Calculated properties

With hybrid DFT (HSE06), we obtain for Ru<sub>2</sub>Cu<sub>7</sub>PtAl<sub>4</sub> in Amm2 a calculated band gap E<sub>g</sub> of 0.00 eV.
With DFT (r2SCAN), we obtain for a Fe<sub>3</sub>RhPd<sub>2</sub>(100) slab in Cmmm (7.5 Å film) (remark: doubtful: it includes the strain energy of another functional's geometry) a surface formation energy of 1.99 J/m2.
With DFT (PBEsol), we obtain for a Ba<sub>3</sub>In<sub>2</sub>Bi<sub>4</sub>(010) slab in C2/m (4.9 Å film) a surface formation energy of 0.52 J/m2.
With MS1, we obtain for Mg<sub>4</sub>Au<sub>2</sub>In in R-3m a density of states within about 0.4 eV of the Fermi energy of 0.317 states/eV per atom.
With r2SCAN+D3(BJ), we obtain for a 2D sheet of SbSeCl in C2/m (1 layer) a CBM effective mass of 0.27 mₑ.
Calculations on Cu substituting for Ni in NiSnO3 in R3c (1 in 8) with mBJ yield a total magnetic moment per cell of 1 μB and a maximum spin magnetic moment on a single atom of 1.775 μB.
Calculations on neutral Cu<sub>S</sub> in Cs<sub>2</sub>Cu<sub>2</sub>SSe in Amm2 (36-atom cell) with r2SCAN+rVV10 (remark: doubtful) yield a calculated largest energy gap near the Fermi level of 0.777 eV.
Calculations on a 2D sheet of Sc<sub>2</sub>Se<sub>3</sub> in R-3m (3 layers) with rVV10 yield a cleavage energy E<sub>cl</sub> of 0.37 J/m2.
Calculations on Hf<sub>2</sub>Pt<sub>2</sub>S<sub>3</sub>Se<sub>5</sub> in Cm with rVV10 yield a formation enthalpy of -0.83 eV atom⁻¹.
Calculations on Ba2SrB2O6 in C2/m with hybrid DFT (HSE06) yield a length of lattice vector a of 9.786 Å, a cell length b of 5.474 Å, a c-axis lattice parameter of 6.948 Å, a mass per unit volume of 4.908 g/cm^3, a mean NN distance of 1.731 Å and a cell angle beta (conventional cell) of 119.2 degrees.
With PET-OMat-S (machine-learned potential), we obtain for Ni<sub>5</sub>GeAs<sub>2</sub> in Immm a formation enthalpy of -0.25 eV atom⁻¹.
Calculations on the (100) surface of Ga3Al2P4Sb in Imm2 (7.9 Å film) with PET-MAD-S 1.6 (machine-learned potential) yield a surface formation energy of 0.78 J/m2.